- CdBiSb (cadmium bismuth antimonide) [P1]: r2SCAN+rVV10 formation energy from the elements 0.1 eV per atom
- Bf-titanium monoboride: r²SCAN formation energy from the elements -0.9 eV per atom; vs experiment: TiB (Pnma): formation enthalpy = -38.3 kcal/mol, or -0.83 eV/atom (298 K, high-temperature equilibrium)